Calculated properties

Crystal & Case & Theory & Remark & Log10 of the uptake rate on Mo(110) over that on SiO2 (150 °C) & Log10 of the uptake rate on Mo(110) over that on SiO2 (250 °C) & Log10 of the uptake rate on Mo(110) over that on SiO2 (350 °C) \\
\hline
clean (110) surface of molybdenum in comparison with amorphous SiO$_2$ bearing 4.1 OH per square nanometer & initial uptake of Mo(CO)6 after the inhibitor benzotriazole (100 Pa; a layer with a one-molecule gap in each cell wherever it stays), under 10 Pa of precursor & transition-state theory on rev-vdW-DF2//r2SCAN+rVV10 (no better than guessing on published processes) & this method missed its lab check on sticking probabilities; first steps on ideal surfaces, not a film's selectivity; one patch of a glass that a learned potential made; the slab has a lower form; this approach missed its lab check on selectivity; uptake on Mo(110) may be too high; uptake on SiO2 may be too low & 14.5 & 12.4 & 11.0 \\